- solid Na4(C8H6F6NO)4 (C8H6F6NO has SMILES C=CCN=C(C=C([O-])C(F)(F)F)C(F)(F)F), molecular crystal, space group P21/c, 4 formula units per primitive cell, an ordered model of a disordered crystal: rev-vdW-DF2 shortest intermolecular F-C contact 3.01 Å, shortest intermolecular Na-F contact 2.74 Å